[r2SCAN + T-matrix and Boltzmann transport] zinc-blende BP (space group F-43m), La on B's site, charge +1, 1 unpaired electron, La relaxed off the site, no free-carrier scattering, 1e20 defects/cm³ (remark: this method missed its lab check on dopants that give free carriers; leaves out scattering by the defect's spin or reorientation; rough, as its electronic state depends on the k-points; rough, as an atom is too loosely held to be harmonic): mode-averaged phonon scattering rate at 1.5 THz due solely to defect-induced mass disorder = 0.75 ns⁻¹, mode-averaged phonon scattering rate at 2 THz due solely to defect-induced mass disorder = 3.0 ns⁻¹, mode-averaged phonon scattering rate at 3 THz due solely to defect-induced mass disorder = 37 ns⁻¹, mode-averaged phonon scattering rate at 4 THz due solely to defect-induced mass disorder = 570 ns⁻¹, mode-averaged phonon scattering rate at 6 THz due solely to defect-induced mass disorder = 100 ns⁻¹, mode-averaged phonon scattering rate at 8 THz due solely to defect-induced mass disorder = 73 ns⁻¹
[r2SCAN + T-matrix and Boltzmann transport] beta-Ga2O3 (space group C2/m), Bi_Ga, Ga(oct) site, charge state 0, [defect] = 1 × 10²⁰ cm⁻³ (remark: this method missed its lab check; the longest shear waves are probably too slow): mode-averaged phonon scattering rate at 1 THz due solely to defect-induced mass disorder = 0.39 ns⁻¹
[PBEsol (partly with r2SCAN force constants) + T-matrix and Boltzmann transport] beta-SiC, Fe_Si, q = +2, S = 2/2, without phonon–carrier scattering, n_def = 1×10²⁰ cm⁻³ (remark: the same calculation in r2SCAN missed its lab check on dopants that give free carriers; leaves out scattering by the defect's spin or reorientation; from a small supercell, whose images affect the defect strongly): mode-averaged phonon scattering rate at 2 THz due solely to defect-induced mass disorder = 0.081 ns⁻¹, mode-averaged phonon scattering rate at 3 THz due solely to defect-induced mass disorder = 0.50 ns⁻¹, mode-averaged phonon scattering rate at 4 THz due solely to defect-induced mass disorder = 2.1 ns⁻¹, mode-averaged phonon scattering rate at 6 THz due solely to defect-induced mass disorder = 30 ns⁻¹, mode-averaged phonon scattering rate at 8 THz due solely to defect-induced mass disorder = 83 ns⁻¹, mode-averaged phonon scattering rate at 12 THz due solely to defect-induced mass disorder = 37 ns⁻¹
[HSE06 (partly with r2SCAN force constants) + T-matrix and Boltzmann transport] GaN, Nb_Ga, 1 × 10²⁰ cm⁻³ defects in the +1 charge state, 1 unpaired electron each, excluding scattering by free carriers (remark: the same calculation in r2SCAN missed its lab check on dopants that give free carriers; leaves out scattering by the defect's spin or reorientation; from a small supercell, whose images affect the defect strongly): mode-averaged phonon scattering rate at 1 THz due solely to defect-induced mass disorder = 0.0049 ns⁻¹, mode-averaged phonon scattering rate at 1.5 THz due solely to defect-induced mass disorder = 0.027 ns⁻¹, mode-averaged phonon scattering rate at 2 THz due solely to defect-induced mass disorder = 0.095 ns⁻¹, mode-averaged phonon scattering rate at 3 THz due solely to defect-induced mass disorder = 0.71 ns⁻¹, mode-averaged phonon scattering rate at 4 THz due solely to defect-induced mass disorder = 5.3 ns⁻¹, mode-averaged phonon scattering rate at 6 THz due solely to defect-induced mass disorder = 9.7 ns⁻¹
[HSE06 (partly with r2SCAN force constants) + T-matrix and Boltzmann transport] cubic diamond (C), Be_C, q = +1, S = 3/2, without phonon–carrier scattering, n_def = 1×10²⁰ cm⁻³ (remark: the same calculation in r2SCAN missed its lab check on dopants that give free carriers; leaves out scattering by the defect's spin or reorientation; from a small supercell, whose images affect the defect strongly): mode-averaged phonon scattering rate at 4 THz due solely to defect-induced mass disorder = 0.0025 ns⁻¹, mode-averaged phonon scattering rate at 6 THz due solely to defect-induced mass disorder = 0.013 ns⁻¹, mode-averaged phonon scattering rate at 8 THz due solely to defect-induced mass disorder = 0.042 ns⁻¹, mode-averaged phonon scattering rate at 12 THz due solely to defect-induced mass disorder = 0.24 ns⁻¹, mode-averaged phonon scattering rate at 16 THz due solely to defect-induced mass disorder = 1.1 ns⁻¹, mode-averaged phonon scattering rate at 24 THz due solely to defect-induced mass disorder = 5.4 ns⁻¹
[PBEsol (partly with r2SCAN force constants) + T-matrix and Boltzmann transport] ZnO, Pd_Zn, q = +1, S = 3/2, without phonon–carrier scattering, n_def = 1×10²⁰ cm⁻³ (remark: the same calculation in r2SCAN missed its lab check on dopants that give free carriers; leaves out scattering by the defect's spin or reorientation): mode-averaged phonon scattering rate at 1.5 THz due solely to defect-induced mass disorder = 0.56 ns⁻¹, mode-averaged phonon scattering rate at 2 THz due solely to defect-induced mass disorder = 2.9 ns⁻¹, mode-averaged phonon scattering rate at 3 THz due solely to defect-induced mass disorder = 16 ns⁻¹, mode-averaged phonon scattering rate at 4 THz due solely to defect-induced mass disorder = 11 ns⁻¹
[PBEsol (partly with r2SCAN force constants) + T-matrix and Boltzmann transport] bixbyite In2O3, Ba_In, In site with S6 symmetry, charge state -1, free-carrier scattering neglected, defect concentration 1 × 10²⁰ cm⁻³ (remark: the same calculation in r2SCAN missed its lab check on dopants that give free carriers; rough, as an atom is too loosely held to be harmonic): mode-averaged phonon scattering rate at 0.5 THz due solely to defect-induced mass disorder = 0.00066 ns⁻¹, mode-averaged phonon scattering rate at 1 THz due solely to defect-induced mass disorder = 0.011 ns⁻¹, mode-averaged phonon scattering rate at 1.5 THz due solely to defect-induced mass disorder = 0.067 ns⁻¹, mode-averaged phonon scattering rate at 2 THz due solely to defect-induced mass disorder = 0.30 ns⁻¹, mode-averaged phonon scattering rate at 3 THz due solely to defect-induced mass disorder = 5.3 ns⁻¹, mode-averaged phonon scattering rate at 4 THz due solely to defect-induced mass disorder = 4.0 ns⁻¹
[HSE06 (partly with r2SCAN force constants) + T-matrix and Boltzmann transport] AlN, Pt_Al, q = +1, S = 2/2, without phonon–carrier scattering, n_def = 1×10²⁰ cm⁻³ (remark: the same calculation in r2SCAN missed its lab check on dopants that give free carriers; leaves out scattering by the defect's spin or reorientation): mode-averaged phonon scattering rate at 2 THz due solely to defect-induced mass disorder = 9.0 ns⁻¹, mode-averaged phonon scattering rate at 3 THz due solely to defect-induced mass disorder = 190 ns⁻¹, mode-averaged phonon scattering rate at 4 THz due solely to defect-induced mass disorder = 500 ns⁻¹, mode-averaged phonon scattering rate at 6 THz due solely to defect-induced mass disorder = 83 ns⁻¹, mode-averaged phonon scattering rate at 8 THz due solely to defect-induced mass disorder = 57 ns⁻¹, mode-averaged phonon scattering rate at 12 THz due solely to defect-induced mass disorder = 76 ns⁻¹
[r2SCAN + T-matrix and Boltzmann transport] GaInZnO4 (space group R3m), Ti_Zn, ordered approximant, net defect charge +2 e, 1×10²⁶ defects/m³, e-ph scattering omitted (remark: this method missed its lab check on dopants that give free carriers; the real, disordered material conducts heat much less well): mode-averaged phonon scattering rate at 1.5 THz due solely to defect-induced mass disorder = 0.039 ns⁻¹
[r2SCAN + T-matrix and Boltzmann transport] GaAs, Sn_As, q = +1, S = 2/2, without phonon–carrier scattering, n_def = 1×10²⁰ cm⁻³ (remark: this method missed its lab check on dopants that give free carriers; leaves out scattering by the defect's spin or reorientation; rough, as its electronic state depends on the k-points; sensitive to a small gap between the defect's levels): mode-averaged phonon scattering rate at 0.5 THz due solely to defect-induced mass disorder = 0.0044 ns⁻¹, mode-averaged phonon scattering rate at 1 THz due solely to defect-induced mass disorder = 0.091 ns⁻¹, mode-averaged phonon scattering rate at 1.5 THz due solely to defect-induced mass disorder = 0.81 ns⁻¹, mode-averaged phonon scattering rate at 2 THz due solely to defect-induced mass disorder = 6.7 ns⁻¹, mode-averaged phonon scattering rate at 3 THz due solely to defect-induced mass disorder = 4.8 ns⁻¹, mode-averaged phonon scattering rate at 4 THz due solely to defect-induced mass disorder = 2.5 ns⁻¹